In₃AgK₂Se₆ [C2/c] (on the r2SCAN+rVV10 structure) was studied in r²SCANh, where its computed minimum direct energy gap equals 2.17 eV.